Compound  Symmetry  Case  Theory  Remark  Magnetic moment per atom [μ_B/atom]
MnPd5As  P4/mmm, no. 123  -1% biaxial strain in the (001) plane  v2-sregTM  not the ground state  0.0